Calculated properties

Compound & Space group & Functional & Result \\
\hline
C9H3F2NO2S & C2/c & HSE12 & calculated band gap 4.1 eV \\
PuCsCO$_{5}$ & #194 & MACE-MPA-0 (machine-learned potential) & elastic constant C$_{44}$ 14.69 GPa; VRH Poisson's ratio 0.270; longitudinal wave speed c$_{L}$ in a polycrystal 3.272 km/s; speed of sound (shear waves, polycrystal) 1.837 km/s; Debye temperature Θ$_{D}$ from the average sound velocity 231.2 K \\